{"compound": "AgGaTe2(110) grown on cubic CdSe(110)", "method": "r2SCAN+rVV10 with HSE06 band edges", "remark": "not checked against measurements", "valence offset (film less substrate) [eV]": 0.88, "conduction offset (film less substrate) [eV]": 0.55}
{"compound": "CaPdF6(01-12) grown on RuAs2(010)", "method": "r2SCAN+rVV10 with HSE06 band edges", "valence offset (film less substrate) [eV]": -3.39, "conduction offset (film less substrate) [eV]": 0.05}
{"compound": "I-42d MgGeAs2(001) on P-4m2 AlInAs2(001) [zincblende (100)]", "method": "r2SCAN+rVV10 with dielectric-dependent hybrid r2SCAN band edges", "remark": "not checked against measurements", "valence offset (film less substrate) [eV]": 0.03, "conduction offset (film less substrate) [eV]": 0.12}
{"compound": "Cu2HgSiTe4(001) grown on Sb2Se3(100)", "method": "r2SCAN+rVV10 with HSE06 band edges", "valence offset (film less substrate) [eV]": 1.01, "conduction offset (film less substrate) [eV]": 0.36}